Calculated properties

rhombohedral Cu₃S₃SeV (R3m, No. 160); DFT-r2SCAN; mean atomic volume 20.0 Å^3/atom
Nb5Ni4P4 (I4/m); DFT-r2SCAN; plasma energy ħω_p along a 2.3 eV; ħω_p,c 2.6 eV